Calculated properties

* diamond cubic Si (Fd-3m), interstitial Ta, charge +1, spin 1, about C3v symmetry, nucleus: Si with 4 Si at 2.33 to 2.46 Å and 1 Ta at 2.44 Å, 2.44 Å from the atom with the most spin: PBEsol on HSE06 geometries (remark: the ground state is unsure; sensitive to the k-mesh; the isotropic part lacks core polarization) isotropic hyperfine interaction with the ²⁹Si nucleus 3.40 MHz, ²⁹Si anisotropic HFCC A_aniso (A∥ = A_iso + 2A_aniso) 0.40 MHz
* 4H-SiC (P63mc), Fe on Si's site, 4H polytype, charge -2, spin 2, on the hexagonal site of Si, about Cs symmetry, nucleus: Si with 4 C at 1.82 to 1.91 Å, 3.07 Å from the atom with the most spin, mean of 3 alike: r²SCAN on HSE06 geometries (remark: sensitive to the k-mesh; the isotropic part lacks core polarization) isotropic hyperfine interaction with the ²⁹Si nucleus -7.22 MHz, ²⁹Si anisotropic HFCC A_aniso (A∥ = A_iso + 2A_aniso) -0.51 MHz